Calculated properties

β-copper(I) thiocyanate [P6<sub>3</sub>mc, #186] | r2SCAN | rms thermal displacement of S atoms parallel to c at 298 K: 0.100 Å | S RMS displacement ⊥ c at 298 K: 0.129 Å
KPdPS<sub>4</sub> [P4<sub>2</sub>/mnm, #136] | r²SCAN+rVV10 | rms thermal displacement of S atoms parallel to c at 298 K: 0.170 Å | S RMS displacement ⊥ c at 298 K: 0.180 Å
Sc3InS6 [R3] | r2SCAN | rms thermal displacement of Sc atoms parallel to c at 298 K: 0.091 Å | Sc RMS displacement ⊥ c at 298 K: 0.090 Å | rms thermal displacement of In atoms parallel to c at 298 K: 0.104 Å | In RMS displacement ⊥ c at 298 K: 0.096 Å | rms thermal displacement of S atoms parallel to c at 298 K: 0.097 Å | S RMS displacement ⊥ c at 298 K: 0.091 Å
ordered BaW<sub>0.5</sub>Mo<sub>0.5</sub>O<sub>4</sub> [I-4, #82] | r2SCAN | rms thermal displacement of Ba atoms parallel to c at 298 K: 0.091 Å | Ba RMS displacement ⊥ c at 298 K: 0.100 Å | rms thermal displacement of W atoms parallel to c at 298 K: 0.100 Å | W RMS displacement ⊥ c at 298 K: 0.086 Å | rms thermal displacement of Mo atoms parallel to c at 298 K: 0.100 Å | Mo RMS displacement ⊥ c at 298 K: 0.087 Å
juangodoyite Na2Cu(CO3)2 [P21/c] | r2SCAN | rms displacement u<sub>rms</sub> of Na along [100] at T = 298 K: 0.127 Å | rms displacement u<sub>rms</sub> of Na along [010] at T = 298 K: 0.133 Å | rms thermal displacement of Na atoms parallel to c at 298 K: 0.139 Å | rms displacement u<sub>rms</sub> of Cu along [100] at T = 298 K: 0.108 Å | rms displacement u<sub>rms</sub> of Cu along [010] at T = 298 K: 0.087 Å | rms thermal displacement of Cu atoms parallel to c at 298 K: 0.098 Å
triclinic La<sub>2</sub>W<sub>2</sub>O<sub>9</sub> | r2SCAN | rms displacement u<sub>rms</sub> of La along [100] at T = 298 K: 0.073 Å | rms displacement u<sub>rms</sub> of La along [010] at T = 298 K: 0.088 Å | rms thermal displacement of La atoms parallel to c at 298 K: 0.082 Å | rms displacement u<sub>rms</sub> of W along [100] at T = 298 K: 0.063 Å | rms displacement u<sub>rms</sub> of W along [010] at T = 298 K: 0.068 Å | rms thermal displacement of W atoms parallel to c at 298 K: 0.064 Å
Cs2Au2SnS4 [Fddd] | r²SCAN+rVV10 | rms displacement u<sub>rms</sub> of Sn along [100] at T = 298 K: 0.125 Å | rms displacement u<sub>rms</sub> of Sn along [010] at T = 298 K: 0.129 Å | rms thermal displacement of Sn atoms parallel to c at 298 K: 0.136 Å | rms displacement u<sub>rms</sub> of S along [100] at T = 298 K: 0.136 Å | rms displacement u<sub>rms</sub> of S along [010] at T = 298 K: 0.145 Å | rms thermal displacement of S atoms parallel to c at 298 K: 0.157 Å
Y<sub>2</sub>SiCl<sub>2</sub> [P-3m1, #164] | r²SCAN+rVV10 | rms thermal displacement of Y atoms parallel to c at 298 K: 0.094 Å | Y RMS displacement ⊥ c at 298 K: 0.081 Å | rms thermal displacement of Si atoms parallel to c at 298 K: 0.087 Å | Si RMS displacement ⊥ c at 298 K: 0.082 Å | rms thermal displacement of Cl atoms parallel to c at 298 K: 0.101 Å | Cl RMS displacement ⊥ c at 298 K: 0.110 Å
GdFeO3-type barium zirconium sulfide | r²SCAN+rVV10 | rms displacement u<sub>rms</sub> of S along [100] at T = 298 K: 0.111 Å | rms displacement u<sub>rms</sub> of S along [010] at T = 298 K: 0.108 Å | rms thermal displacement of S atoms parallel to c at 298 K: 0.109 Å
Sr<sub>2</sub>FePdO<sub>6</sub> [R-3, #148] | r²SCAN+U | rms thermal displacement of Sr atoms parallel to c at 298 K: 0.088 Å | Sr RMS displacement ⊥ c at 298 K: 0.088 Å | rms thermal displacement of Fe atoms parallel to c at 298 K: 0.067 Å | Fe RMS displacement ⊥ c at 298 K: 0.067 Å | rms thermal displacement of Pd atoms parallel to c at 298 K: 0.059 Å | Pd RMS displacement ⊥ c at 298 K: 0.057 Å
SrCaZnAs2 [Cmc21] | r²SCAN+rVV10 | rms displacement u<sub>rms</sub> of Sr along [100] at T = 298 K: 0.095 Å | rms displacement u<sub>rms</sub> of Sr along [010] at T = 298 K: 0.095 Å | rms thermal displacement of Sr atoms parallel to c at 298 K: 0.136 Å | rms displacement u<sub>rms</sub> of Ca along [100] at T = 298 K: 0.091 Å | rms displacement u<sub>rms</sub> of Ca along [010] at T = 298 K: 0.108 Å | rms thermal displacement of Ca atoms parallel to c at 298 K: 0.087 Å
TlTbP<sub>2</sub>Se<sub>6</sub> [P2<sub>1</sub>, #4] | r²SCAN+rVV10 | rms displacement u<sub>rms</sub> of P along [100] at T = 298 K: 0.103 Å | rms displacement u<sub>rms</sub> of P along [010] at T = 298 K: 0.102 Å | rms thermal displacement of P atoms parallel to c at 298 K: 0.108 Å | rms displacement u<sub>rms</sub> of Se along [100] at T = 298 K: 0.119 Å | rms displacement u<sub>rms</sub> of Se along [010] at T = 298 K: 0.123 Å | rms thermal displacement of Se atoms parallel to c at 298 K: 0.121 Å
FeSb<sub>2</sub>O<sub>6</sub> [P4<sub>2</sub>/mnm, #136] | r²SCAN+U | rms thermal displacement of Fe atoms parallel to c at 298 K: 0.056 Å | Fe RMS displacement ⊥ c at 298 K: 0.069 Å | rms thermal displacement of Sb atoms parallel to c at 298 K: 0.046 Å | Sb RMS displacement ⊥ c at 298 K: 0.052 Å | rms thermal displacement of O atoms parallel to c at 298 K: 0.063 Å | O RMS displacement ⊥ c at 298 K: 0.078 Å
RbTlSiS<sub>3</sub> [C2/m, #12] | r²SCAN+rVV10 | rms displacement u<sub>rms</sub> of Si along [100] at T = 298 K: 0.134 Å | rms displacement u<sub>rms</sub> of Si along [010] at T = 298 K: 0.128 Å | rms thermal displacement of Si atoms parallel to c at 298 K: 0.124 Å | rms displacement u<sub>rms</sub> of S along [100] at T = 298 K: 0.162 Å | rms displacement u<sub>rms</sub> of S along [010] at T = 298 K: 0.162 Å | rms thermal displacement of S atoms parallel to c at 298 K: 0.152 Å
BaCaMn2O5 [P4/mmm] | r²SCAN+U | rms thermal displacement of O atoms parallel to c at 298 K: 0.090 Å | O RMS displacement ⊥ c at 298 K: 0.073 Å
K2ScSi4O10F [I4/m] | r2SCAN | rms thermal displacement of K atoms parallel to c at 298 K: 0.116 Å | K RMS displacement ⊥ c at 298 K: 0.122 Å | rms thermal displacement of Sc atoms parallel to c at 298 K: 0.065 Å | Sc RMS displacement ⊥ c at 298 K: 0.072 Å | rms thermal displacement of Si atoms parallel to c at 298 K: 0.074 Å | Si RMS displacement ⊥ c at 298 K: 0.072 Å
Ca<sub>2</sub>TiSnSi<sub>2</sub>O<sub>10</sub> [P-1, #2] | r2SCAN | rms displacement u<sub>rms</sub> of O along [100] at T = 298 K: 0.078 Å | rms displacement u<sub>rms</sub> of O along [010] at T = 298 K: 0.078 Å | rms thermal displacement of O atoms parallel to c at 298 K: 0.086 Å
Na2PdH4 [I4/mmm] | r2SCAN | rms thermal displacement of Na atoms parallel to c at 298 K: 0.141 Å | Na RMS displacement ⊥ c at 298 K: 0.154 Å | rms thermal displacement of Pd atoms parallel to c at 298 K: 0.121 Å | Pd RMS displacement ⊥ c at 298 K: 0.121 Å | rms thermal displacement of H atoms parallel to c at 298 K: 0.226 Å | H RMS displacement ⊥ c at 298 K: 0.177 Å
HfAl<sub>4</sub>C<sub>4</sub> [P-3m1, #164] | r2SCAN | rms thermal displacement of Hf atoms parallel to c at 298 K: 0.054 Å | Hf RMS displacement ⊥ c at 298 K: 0.053 Å | rms thermal displacement of Al atoms parallel to c at 298 K: 0.061 Å | Al RMS displacement ⊥ c at 298 K: 0.064 Å | rms thermal displacement of C atoms parallel to c at 298 K: 0.061 Å | C RMS displacement ⊥ c at 298 K: 0.062 Å
RbInTe2 [I4/mcm] | r²SCAN+rVV10 | rms thermal displacement of Rb atoms parallel to c at 298 K: 0.139 Å | Rb RMS displacement ⊥ c at 298 K: 0.161 Å | rms thermal displacement of In atoms parallel to c at 298 K: 0.107 Å | In RMS displacement ⊥ c at 298 K: 0.147 Å | rms thermal displacement of Te atoms parallel to c at 298 K: 0.125 Å | Te RMS displacement ⊥ c at 298 K: 0.135 Å
B11 TiAg | r2SCAN | rms thermal displacement of Ti atoms parallel to c at 298 K: 0.074 Å | Ti RMS displacement ⊥ c at 298 K: 0.071 Å | rms thermal displacement of Ag atoms parallel to c at 298 K: 0.090 Å | Ag RMS displacement ⊥ c at 298 K: 0.087 Å
CsIn<sub>7</sub>S<sub>9</sub> [Pmmn, #59] | r²SCAN+rVV10 | rms displacement u<sub>rms</sub> of Cs along [100] at T = 298 K: 0.150 Å | rms displacement u<sub>rms</sub> of Cs along [010] at T = 298 K: 0.250 Å | rms thermal displacement of Cs atoms parallel to c at 298 K: 0.144 Å | rms displacement u<sub>rms</sub> of In along [100] at T = 298 K: 0.108 Å | rms displacement u<sub>rms</sub> of In along [010] at T = 298 K: 0.138 Å | rms thermal displacement of In atoms parallel to c at 298 K: 0.117 Å
AgSn4(PO4)6 [P-1] | r2SCAN | rms displacement u<sub>rms</sub> of Ag along [100] at T = 298 K: 0.122 Å | rms displacement u<sub>rms</sub> of Ag along [010] at T = 298 K: 0.137 Å | rms thermal displacement of Ag atoms parallel to c at 298 K: 0.085 Å | rms displacement u<sub>rms</sub> of Sn along [100] at T = 298 K: 0.072 Å | rms displacement u<sub>rms</sub> of Sn along [010] at T = 298 K: 0.070 Å | rms thermal displacement of Sn atoms parallel to c at 298 K: 0.071 Å
Ca<sub>2</sub>PtO<sub>4</sub> [Cmmm, #65] | r2SCAN | rms displacement u<sub>rms</sub> of Ca along [100] at T = 298 K: 0.083 Å | rms displacement u<sub>rms</sub> of Ca along [010] at T = 298 K: 0.089 Å | rms thermal displacement of Ca atoms parallel to c at 298 K: 0.070 Å | rms displacement u<sub>rms</sub> of Pt along [100] at T = 298 K: 0.068 Å | rms displacement u<sub>rms</sub> of Pt along [010] at T = 298 K: 0.059 Å | rms thermal displacement of Pt atoms parallel to c at 298 K: 0.050 Å